First-principles data

Q: What does HSE06@PBE give for a neutral vacancy on the phosphorus sublattice in monoclinic KSbP2S7 (space group C2) (33-atom cell)?
A: The computed widest gap near the Fermi level is 1.313 eV, the computed gap between filled and empty levels is 1.064 eV, the net spin moment of the cell is 1 μB and the largest spin moment on one atom is 0.164 μB.

Task: estimate the GGA-PBE result for silicon incorporated on the aluminum sublattice in a sheet of aluminium nitride (AlN) (1 in 16) (remark: doubtful: the k-mesh, or the interpolation on it, may be too coarse).
Answer: computed widest gap near the Fermi level 2.941 eV